Formula & System & Theory & Remark & Principal ²⁷Al hyperfine coupling of smallest magnitude [MHz] & Intermediate-magnitude principal value of the ²⁷Al hyperfine tensor [MHz] & Aluminum-27 A-tensor principal value with the largest magnitude [MHz] \\
\hline
2H-aluminium nitride & Al-site Zr adjacent to Al-site Zr, charge -1, spin 1/2, about Cs symmetry, nucleus: Al with 4 N at 1.87 to 1.89 Å, 2.82 Å from the atom with the most spin, mean of 2 alike & HSE06 & the isotropic part lacks core polarization & -0.60 & -1.21 & 4.82 \\